Simulation summary

Calculations on Zn4Cr (I4/m, tetragonal) with vdW-DF yield a computed energy gap of 0.0 eV.
With HSE06+D3(BJ), we obtain for In4Se3S (P-6m2, hexagonal) a computed largest energy gap near the Fermi level of 1.257 eV and a computed HOMO-LUMO gap of 1.257 eV.
Calculations on a (10-10)-oriented surface of In6Ag3Sr2 (P-62m, hexagonal) (t_film = 14.6 Å) with r²SCAN (remark: doubtful) yield an average DOS within approximately ±0.2 eV of the Fermi level of 0.330 states/eV per atom.
With BEEF-vdW, we obtain for a neutral Te vacancy (site 2 of 2) in Co2Te2ClBr (Pmm2) (24-atom cell, from the pure elements) (remark: doubtful: it includes the strain energy of another functional's geometry) a ΔEf of 1.6 eV.
With LDA, we obtain for AgNa2Cl3 (C2/m, monoclinic) a computed energy gap of 2.5 eV.
Calculations on Bi substituting for Sn (site 5 of 5) in SiSn (Cm, monoclinic) (1/15 substitution) with PBEsol yield a computed HOMO-LUMO gap of 0.000 eV.
With r²SCAN, we obtain for S substituting for Te (4-fold site) in K6InTe4Cl (P63mc) (1 in 16) a computed largest energy gap near the Fermi level of 2.567 eV and a computed HOMO-LUMO gap of 2.567 eV.
Calculations on Pt substituting for Ti in anatase TiO2 (1/10 substitution) with PBEsol yield a ΔE_sub of 8.7 eV.
Calculations on a neutral Cu vacancy (next to 8 Ag and 4 Cu) in Cu3Ag5 (Cm, monoclinic) (supercell size: 32 atoms, chemical potential limit: Cu-rich) with PET-OMAD-S (machine-learned potential) yield a ΔEf of 0.9 eV.
With HSE12, we obtain for a (100) slab of GaInPd2Ca (about 9 Å thick, orientation given in the ordered crystal's axes, with aluminum in place of the outermost gallium) a computed energy gap of 0.0 eV.
With HSE06+D3(BJ), we obtain for Cr substituting for Mo in MoW2S4Se2 (P-6m2, hexagonal) (1/4 substitution) (remark: doubtful: it includes the strain energy of another functional's geometry) a ΔE_sub of 1.7 eV.
With PET-OMat-S (machine-learned potential), we obtain for vanadium substituting for Pb in B1 PbSe (1/16 substitution) a ΔE_sub of 0.9 eV.